rhombohedral As₂B₄PSb in R3m by hybrid DFT (HSE06) → theoretical band gap 1.14 eV
Cu3Au-type Cu₃Pd, at 1.5 gigapascals by DFT (LDA) → mean density of states in a window of roughly ±0.2 eV centred on E_F 0.371 states/eV per atom, mean Fermi velocity ⟨v_F⟩ 7.062 10⁵ m/s
Ni2AuAl in P4/mmm by DFT (PBEsol) (remark: without LO-TO splitting) → highest-frequency Γ mode without LO–TO splitting 286 cm⁻¹
orthorhombic francium silver oxide (FrAgO₂) in Cmcm by DFT (PBEsol) (remark: doubtful) → hole effective mass m_h* harmonically averaged over directions 2.531 m_e
monoclinic CdMg₂SSe₃Zn in Cm by DFT (PBEsol) → ε_s 8.6
tetragonal silver aluminum tin sulfide (AgAlSnS₄) in I4̄, biaxial ε_∥ = +1.6%, (001) plane by DFT (PBEsol) → ε_s 9.6
CaAs2 in P21/m by hybrid DFT (HSE06) (remark: doubtful: differences from other cells or methods may come from unequal k-meshes, smearings or other settings; without LO-TO splitting) → highest-frequency Γ mode without LO–TO splitting 263 cm⁻¹
InGa2AlSb4 in P3m1 by DFT (r2SCAN) → V/N 30.5 Å3/atom
cubic intermetallic PdV in Pm3̄m by vdW-DF2 → V/N 16.3 Å3/atom
trigonal Ca₂F₂S in P3̄m1 by DFT (r2SCAN) → length of lattice vector a 3.916 Å, unit-cell edge length c 6.498 Å, crystal density 2.890 g/cc, mean nearest-neighbor separation 2.435 Å, shortest S–X distance (X in the first shell) 2.817 Å, longest center-to-vertex distance in the S coordination polyhedron 2.817 Å
rhombohedral NOZr₃ in R32 by DFT (PBEsol) → single-crystal elastic constant C33 341.7 GPa, single-crystal elastic constant C44 112.4 GPa, polycrystalline Poisson's ratio ν (Hill average) 0.259, aggregate compressional wave velocity V_P 7.038 km s⁻¹, polycrystalline transverse sound velocity 4.012 km s⁻¹, Θ_D (elastic) 550.1 K
La6MnZnN2 in I4/mmm by DFT (PBEsol) (remark: doubtful: the cell and its end members may not have kept one structure) → ΔE_mix vs. P4/mmm La₃ZnN and P4/mmm La₃MnN 5.535 meV/atom